r2SCAN run on monoclinic RuRhBa2O6 (No. 12) finished: ΔHf = -2.0 eV/atom
r2SCAN+rVV10 run on monoclinic PaSc2Cs2Se6 (No. 12) finished: ΔHf = -1.8 eV/atom
r2SCAN run on orthorhombic Zn5La4Ge6 (No. 36) finished: ΔHf = -0.7 eV/atom
r2SCAN run on hexagonal ZnLi2Si (No. 194) finished: ΔHf = -0.3 eV/atom
r2SCAN run on monoclinic SrN3F (No. 11) finished: ΔHf = -1.4 eV/atom
r2SCAN run on tetragonal Al8Ni4Hf (No. 139) finished: ΔHf = -0.6 eV/atom
r2SCAN run on monoclinic RuNaP2O7 (No. 5) finished: ΔHf = -2.0 eV/atom
r2SCAN+U run on monoclinic Ti3Am2O8 (No. 12) finished: ΔHf = -3.3 eV/atom